DFT results

crystal	symmetry	theory	mean phonon frequency ⟨ω⟩ for Ba atoms [cm^-1]	mean phonon frequency ⟨ω⟩ for Mn atoms [cm^-1]	mean phonon frequency ⟨ω⟩ for Se atoms [cm^-1]	mean phonon frequency ⟨ω⟩ for O atoms [cm^-1]
BaMnSe2O8	No. 148	r²SCAN+U	80	182	335	436